Formula; Space group; Case; Theory; Result
1T-NbS₂; -; 1 GPa; GFN1-xTB (tight binding); "N(E) within ~0.2 eV of E_F 1.086 states/eV per atom; mean carrier speed at the Fermi energy 2.145 10⁵ m/s"
2H-TaS₂; -; +2.4% [11̄00] uniaxial strain, lateral dimensions fixed; OFR2; N(E) within ~0.2 eV of E_F 0.822 states/eV per atom
HfTaS2Te2; P3m1; -; MS-PBEl; N(E) within ~0.2 eV of E_F 0.544 states/eV per atom
body-centered cubic V; -; +2% (111) biaxial strain, out-of-plane dimension fixed; HSE06; "N(E) within ~0.2 eV of E_F 1.345 states/eV per atom; mean carrier speed at the Fermi energy 5.093 10⁵ m/s; ΔE vs. the undeformed cell 12.64 meV/atom; mean in-plane stress (negative in compression) 7.481 GPa"
Mo; Im-3m; +2.4% uniaxial strain along [001], other dimensions held; GGA-PBEsol; "N(E) within ~0.2 eV of E_F 0.629 states/eV per atom; mean carrier speed at the Fermi energy 7.843 10⁵ m/s; applied uniaxial stress (σ > 0 for tension) 11.35 GPa"
Ti5Al2C3; R-3m; -1% uniaxial strain along [11-20]; vdW-DF-cx; N(E) within ~0.2 eV of E_F 0.339 states/eV per atom
tetragonal Hf₂FeIn intermetallic; #123; -; r²SCAN; "N(E) within ~0.2 eV of E_F 0.785 states/eV per atom; Voigt–Reuss–Hill shear modulus 40.32 GPa; isotropic Young's modulus in the Voigt–Reuss–Hill (VRH) scheme 109.3 GPa; C11 245.4 GPa; C12 64.44 GPa; C13 87.60 GPa"
tetragonal Pd₄Cd₃Al intermetallic; #139; -; WC; N(E) within ~0.2 eV of E_F 0.386 states/eV per atom
CoCrCl6; R-3; -; LDA; "N(E) within ~0.2 eV of E_F 0.814 states/eV per atom; spin polarization near E_F -96.35 %; maximum atom-resolved spin moment 2.384 μB"
monoclinic tungsten molybdenum telluride WMo₂Te₆; #12; -; r²SCAN; N(E) within ~0.2 eV of E_F 0.547 states/eV per atom
monoclinic ordered MoTa₀.₅Nb₀.₅As₃; #8; -; HISS; N(E) within ~0.2 eV of E_F 0.295 states/eV per atom
tetragonal ZrRhAl₅ intermetallic; #123; -; SCAN; N(E) within ~0.2 eV of E_F 0.310 states/eV per atom
Zr6CuGa2; P-62m; -; revTPSS; N(E) within ~0.2 eV of E_F 1.155 states/eV per atom
CsTmO2; R-3m; -; AM05+U; "N(E) within ~0.2 eV of E_F 1.067 states/eV per atom; mean carrier speed at the Fermi energy 0.625 10⁵ m/s; spin polarization near E_F -100 %; maximum atom-resolved spin moment 1.820 μB"
tetragonal HfPtIn₅ intermetallic; #123; -; vdW-DF-C09; "N(E) within ~0.2 eV of E_F 0.421 states/eV per atom; Voigt–Reuss–Hill shear modulus 24.07 GPa; isotropic Young's modulus in the Voigt–Reuss–Hill (VRH) scheme 66.27 GPa; C11 128.0 GPa; C12 62.92 GPa; C13 73.77 GPa"
hexagonal niobium zirconium nitride NbZrN₂; #187; -; HSE06; N(E) within ~0.2 eV of E_F 0.284 states/eV per atom